Crystal, Symmetry, Theory, Result
BaPdIn₆, "P4/mmm, no. 123", DFT (r2SCAN), resistivity times mean free path along worst axis 39.8 ×10⁻¹⁶ Ω m²
MgNi₂In₂, "P3̄m1, no. 164", DFT (r2SCAN), resistivity times mean free path along worst axis 11.1 ×10⁻¹⁶ Ω m²
La₂CoGeN, "P2₁/m, no. 11", DFT (r2SCAN), resistivity times mean free path along worst axis 70.7 ×10⁻¹⁶ Ω m²; spin polarisation of current 2 %
LaPd₃Au₂, "P6/mmm, no. 191", DFT (r2SCAN), resistivity times mean free path along worst axis 27.0 ×10⁻¹⁶ Ω m²
ErFe₄Al₉Si₆, "P4₂/nmc, no. 137", DFT (r2SCAN), resistivity times mean free path along worst axis 465 ×10⁻¹⁶ Ω m²
SrAg₉Sn₂, "R3̄m, no. 166", DFT (r2SCAN), resistivity times mean free path along worst axis 23.7 ×10⁻¹⁶ Ω m²
BaNi₆Ga₁₂, "R3̄m, no. 166", DFT (r2SCAN), resistivity times mean free path along worst axis 25.7 ×10⁻¹⁶ Ω m²
MgAu₂Al₂, "Pmmn, no. 59", DFT (r2SCAN), resistivity times mean free path along worst axis 22.3 ×10⁻¹⁶ Ω m²
BaCa4Au4, P42/n, DFT (r2SCAN), resistivity times mean free path along worst axis 35.8 ×10⁻¹⁶ Ω m²
YPdCuSn₂, "I4̄m2, no. 119", DFT (r2SCAN), resistivity times mean free path along worst axis 18.5 ×10⁻¹⁶ Ω m²
SrCoRuSi₂, "I4̄m2, no. 119", DFT (r2SCAN), resistivity times mean free path along worst axis 22.4 ×10⁻¹⁶ Ω m²
Ta₅S₈, "C2/m, no. 12", r2SCAN+rVV10, resistivity times mean free path along worst axis 164 ×10⁻¹⁶ Ω m²
Ta₅Fe₄Ru, "P4/mmm, no. 123", DFT (r2SCAN), resistivity times mean free path along worst axis 20.0 ×10⁻¹⁶ Ω m²; spin polarisation of current 54 %
Ba2InSn3, Cm, DFT (r2SCAN), resistivity times mean free path along worst axis 37.5 ×10⁻¹⁶ Ω m²
SrHfTiIr₂, "I4̄m2, no. 119", DFT (r2SCAN), resistivity times mean free path along worst axis 26.3 ×10⁻¹⁶ Ω m²
ScCo₆Ga₆, "Immm, no. 71", DFT (r2SCAN), resistivity times mean free path along worst axis 24.5 ×10⁻¹⁶ Ω m²